First-principles data

crystal  space group  system  theory  remark  work function φ [eV]
V₃Mo  Cmcm  (010) surface plane, film 16.8 angstroms in thickness  r2SCAN  -  4.73
TaSn2  P6222  (0001) surface, 9.8 Å film  r2SCAN  -  4.30
Ti₂RuRh  Fm3̄m  (110) surface plane, film 6.5 angstroms in thickness  r2SCAN  -  4.50
Zr₅Te₄  I4/m  (001) surface plane, film 7.6 angstroms in thickness  r2SCAN+SOC  -  3.63
TaCo₆Al₅  Cmmm  (010) surface plane, film 18.3 angstroms in thickness  r2SCAN  doubtful  4.84
Mg₃Pd₂Ag₃  P6̄2m  (101̄0) surface plane, film 18.8 angstroms in thickness  mBEEF  -  4.11
Nb5Cr4Fe  P4/mmm  (101) surface, 6.0 Å film  HSE06  -  3.88
AuAg₄Sn  -  (010) surface slab, ca. 9 Å thick, in the ordered crystal's own setting, outermost Sn sites occupied by Ga  PBEsol  -  4.27
LaPdBi₂  P4/nmm  (100) surface plane, film 9.3 angstroms in thickness  BLYP  -  3.12
Y₅RuCu₄  -  (110) surface slab, around 7 angstroms thick, outermost copper swapped out for palladium  optPBE-vdW  -  3.65
ZrSiTe  P4/nmm  2D sheet, layer count 1  rev-vdW-DF2  -  4.94
SrMg₂Sn₂  P4/nmm  (100) surface plane, film 4.7 angstroms in thickness  PBEsol  -  3.43
FeIrPt₆  I4/mmm  (100) surface plane, film 3.9 angstroms in thickness  HISS  doubtful  5.50
Ag₄Zn₅Al  P4/mmm  (101) surface plane, film 11.0 angstroms in thickness  AM05  -  3.93
AgCu₂  I4/mmm  (101) surface plane, film 10.6 angstroms in thickness  r2SCAN  -  4.39
Rh₂NiGe  Fm3̄m  (110) surface plane, film 4.2 angstroms in thickness  HSE06  -  4.64